Calculations on Sr_Pb at the 180° domain wall parallel to (110) in the tetragonal phase of PbTiO3 (epitaxially strained to SrTiO3 (a and b fixed), charge state q = 0, defect at fractional coordinates (0, 0, 0) of the non-polar parent cell, one defect per 91 Å² of wall) with r2SCAN on r2SCAN+rVV10 geometries (remark: not checked against measurements) yield a defect-to-DW binding energy (positive means attraction) of 0.096 eV and an absolute energy difference between the two domains of 0.000 eV.
Calculations on a cluster of 6 ruthenium atoms on hydroxylated monoclinic HfO2(-111) with terminal and bridging OH densities of 2.3 and 2.3 per nm² (unreacted on the surface) with rev-vdW-DF2 (remark: the same calculation in r2SCAN+rVV10 missed its lab check; rests on an intact structure that is metastable against reacting with the surface; the flat form may be barely stable, or a saddle; the flat form isn't level) yield a heaped or upright form energy, taken relative to the flat-lying form of -3.58 eV.
With transition-state theory on r2SCAN+rVV10, we obtain for an Al adatom on Au(100) (remark: this method missed its lab check on barriers; a lower route may have been missed; the prefactor is assumed, and may be tenfold off) a single-path rate of place exchange between adatom and surface atom at 25 °C of 9.2e+10 s⁻¹ and a single-path rate of place exchange between adatom and surface atom at 100 °C of 2.2e+11 s⁻¹.
Calculations on the Be_Ga–Si_Ga complex in monoclinic gallium(III) oxide (most stable configuration of each charge state) with HSE06 (remark: the supercell may bias an open shell's anisotropy; not checked against measurements) yield a variation in defect formation energy with Fermi level at the top of the valence band, charge state +1, isotropic volume change of -1.5% of -188 meV, a variation in defect formation energy with Fermi level at the top of the valence band, charge state +1, isotropic volume change of +1.5% of 172 meV, a ΔE_form (-2% biaxial strain, (001) plane, q = +1, E_F at VBM) of -411 meV, a ΔE_form (+2% biaxial strain, (001) plane, q = +1, E_F at VBM) of 484 meV, a change in defect formation energy at -1% strain under uniaxial stress along [100], charge state +1, Fermi level at the VBM of -39 meV and a change in defect formation energy at +1% strain under uniaxial stress along [100], charge state +1, Fermi level at the VBM of 38 meV.
Calculations on the Cu_Zn–Ga_Zn complex in zinc oxide (ZnO) (charge +1, spin 1/2, about C1 symmetry, nucleus: O with 1 Cu at 1.91 Å and 3 Zn at 1.98 to 1.99 Å, 1.91 Å from the atom with the most spin) with HSE06 yield an oxygen-17 hyperfine interaction tensor eigenvalue closest to zero of -23.6 MHz, a principal component of A(¹⁷O) with the second-largest magnitude of -23.6 MHz, a ¹⁷O A-tensor eigenvalue of largest magnitude of -72.1 MHz and a core-polarization contribution to the ¹⁷O isotropic hyperfine coupling constant of 12.8 MHz.
Calculations on Mo at the Σ9 (221)[1-10] symmetric tilt grain boundary in fcc Ir (GB solute coverage = 1.13 atoms nm⁻²) with r2SCAN (remark: this method missed its lab check) yield a lowest segregation energy E_seg,min with respect to the most stable solute site in bulk Ir (negative if bound) of -0.20 eV.
Calculations on Ge on Si's site near the interface of HfO2/SiO2 on Si(001) (0.7 Å into the amorphous SiO2 from interface 2, the first interface of SiO2 with HfO2, at a site bonded to 4 O) with HSE06 (remark: one site in one model; includes a wider rearrangement of the stack; not converged with the cell's size; this method missed its lab check; includes rebonding) yield a total mass-weighted displacement, 0/-2 of 18.2 amu^½ Å.
With r2SCAN, we obtain for a S_i center in zirconium nitride (ZrN) (space group Fm-3m) (ground-state site, S displaces host N from its site, 6-fold Zr coordination, ejected N off the lattice) a closest S-Zr contact of 2.46 Å and an off-center displacement of S from the vacancy at the nearest ideal N site of 0.02 Å.
Calculations on the reaction Si-O + HCl → Si-Cl + H-O of one molecule with one Si-O bond in amorphous phase of HfSiO4 (average of 2 typical bonds) with PBE0-D3(BJ) on r2SCAN+rVV10 geometries (remark: barely checked against measurements; a learned potential made the glass; probably about 0.2 eV too low, to judge by coupled cluster on molecules; the search is unsure in glasses with a metal; many such bonds gave no path; the molecule may have easier ways to react; at some sites the attacked bond doesn't fully break) yield an E_TS (vs. free gas + empty glass) of 2.21 eV.
With HSE06 ΔSCF on r2SCAN geometries, we obtain for the Ge_Si–P_Si complex in 4H-silicon carbide (4H polytype, charge +1, on the Si site with 4 C at 1.89 to 1.90 Å and the Si site with 4 C at 1.88 to 1.89 Å, atom: C with 1 P at 1.81 Å, 2 Si at 1.91 Å and 1 Ge at 1.99 Å, 1.8 Å from the defect) (remark: such values missed their lab check) a C 1s XPS chemical shift vs. the equivalent site in the defect-free crystal of 1.17 eV and a C 1s core-level shift with respect to the site-averaged pristine bulk value of 1.20 eV.
With r2SCAN, we obtain for an ordered alloy with Mn substituting for 1 of 8 In atoms in indium phosphide (InP) (space group F-43m) (neutral In7MnP8 supercell, space group F-43m, uniaxial tension along [111], all other stress components relaxed) a deformation energy ΔE at 1% strain in tension of 0.8 meV atom⁻¹, a deformation energy ΔE at 2.5% strain in tension of 4.7 meV atom⁻¹, a deformation energy ΔE at 5% strain in tension of 18.5 meV atom⁻¹, a deformation energy ΔE at 7.5% strain in tension of 40.9 meV atom⁻¹, a deformation energy ΔE at 10% strain in tension of 71.5 meV atom⁻¹ and a deformation energy ΔE at 12.5% strain in tension of 109.5 meV atom⁻¹.
Calculations on a Hf atom (bonded to 6 O at 1.97 to 2.17 Å; 4.0 Å from the defect's centre; 3.3 Å into the amorphous Hf0.5Zr0.5O2 from the interface) at interstitial H (charge -1; 3.0 Å into the amorphous Hf0.5Zr0.5O2 from the interface) in a stack of a-Hf0.5Zr0.5O2/a-SiO2 stack with r2SCAN ΔSCF on HSE06 geometries (remark: atoms' shifts narrowly missed their lab check; one small model of the interface; the frozen core made Hf's shifts 21% too large in test molecules) yield a Hf 4f core-level shift with respect to the mean binding energy in the interior of a-Hf0.5Zr0.5O2 without the defect of -0.35 eV.
With HISS, we obtain for defect complex of C_O and H near the interface of amorphous SiO2 on amorphous InGaZnO4 (a-InGaZnO4 side of interface 2, d = 2.5 Å) (remark: one site in one model; a metastable level in HSE06; the glass itself may hold the carrier; the passivant doesn't stay bonded at the defect; includes a wider rearrangement of the stack; an unsure charge correction; the same calculation in HSE06 missed its lab check) a +7/+6 CTL referenced to the VBM of amorphous InGaZnO4 of 3.17 eV.
With B2GP-PLYP-D3(BJ)//ωB97X-D3(BJ), we obtain for the gas-phase dissociative ionization e⁻ + SiMe3(hfac) → SiMe2(hfac) + CH3⁺ + 2 e⁻ (hfac: hexafluoroacetylacetonato) (remark: not checked against measurements) a thermodynamic threshold energy at 0 K of 11.29 eV.
With PBEsol on r2SCAN geometries, we obtain for W in solid solution in tantalum nitride (TaN) (space group P-62m) (chemical potentials bounded by the elemental phases or spontaneous vacancy formation, competing compounds not considered) (remark: not checked against measurements; may not be converged with the cell's size; this route is in doubt) a Ta-rich equilibrium activation enthalpy of interstitial diffusion, with its most stable site as the zero of energy of 10.49 eV and a N-rich equilibrium activation enthalpy of interstitial diffusion, with its most stable site as the zero of energy of 13.17 eV.
Calculations on the reaction CH3OH* → CH3O* + H* on Rh(211) precovered with 2.8 CH2CHCH2 per nm² (1.07 nm² cell) with harmonic transition-state theory on r2SCAN+rVV10//rev-vdW-DF2 (remark: the same calculation in rev-vdW-DF2 missed its lab check on clean surfaces' barriers; the slab's lower magnetic state isn't used) yield a log10 k_f(200 °C) in s⁻¹ of 6.7, a log10 k_f(300 °C) in s⁻¹ of 7.8, a log10 k_f(400 °C) in s⁻¹ of 8.5 and a log10 of the reverse rate coefficient in s⁻¹ per surface site at 300 °C, for unit coverages of the reacting species of 4.1.